[RPBE ΔSCF on r2SCAN+rVV10 geometries] bare Ru(0001), C atom (in CHO2; bonded to 2 O, and to Ru of the surface) of reacted HCOOH (split into CHO2 (on Ru) and H (on Ru)), coverage 0.99 per nm² (remark: not checked against measurements; other products may be lower): shift in carbon 1s binding energy, after addition of the substrate's work function before adsorption, from that of carbon bonded to H and 2 O in HCOOH vapour = -4.00 eV
[transition-state theory on rev-vdW-DF2//r2SCAN+rVV10] p(2×2) asymmetric-dimer structure of clean Si(100), SnCl4 adsorbed, 1.18 nm² supercell, gas pressure 10 Pa (remark: this method missed its lab check on desorption; a lower, reacted state exists): log10(equilibrium coverage) of the molecularly adsorbed species at 250 °C, as a fraction of sites and with reactions neglected = -6.9
[scalar-relativistic r2SCAN] free pair of neutral germanium and lead atoms, lowest-lying state found, measured from the free-atom dissociation limit (remark: not checked against measurements): energy relative to the separated atoms at R = 0.8 Å = 579.1 eV, energy relative to the separated atoms at R = 0.9 Å = 354.8 eV, energy relative to the separated atoms at R = 1 Å = 218.5 eV
[HSE06-D3(BJ)//r2SCAN+rVV10] amorphous HfO2 with 6.7 OH per nm², tetrakis(ethylmethylamido)hafnium adsorbed on a full inhibitor layer of butylphosphonic acid (bound by BuPO3H2 + OH* → PC4H10O3* + H2O; 3.3 per nm²), 1.19 nm² cell (remark: not checked against measurements; one patch of a glass that a learned potential made): energy of molecular adsorption, with negative values meaning bound = -0.82 eV